Formula & Symmetry & System & Theory & Remark & Isotropic ¹¹⁵In hyperfine coupling a [MHz] & Axial ¹¹⁵In hyperfine coupling b (A∥ = a + 2b) [MHz] \\
\hline
bixbyite In2O3 & Ia-3 & beryllium dopant on an indium site (Be_In), charge +1, spin 1, on the In site with 6 O at a mean 2.19 Å, about C1 symmetry, nucleus: In with 6 O at 2.12 to 2.27 Å, 2.23 Å from the atom with the most spin & DD-PBE0 on HSE06 geometries & a lower, rearranged state exists; the isotropic part lacks core polarization & -36.5 & -1.24 \\